Computed values

Within r²SCAN, Hf2VN3 (space group P-3m1, No. 164) (remark: doubtful) is found to have an a of 3.150 Å, a c lattice constant of 7.461 Å, a crystal density of 11.65 g cm⁻³, a nearest-neighbor distance averaged over all atoms of 2.185 Å and a minimum nearest-neighbour distance of 2.157 Å.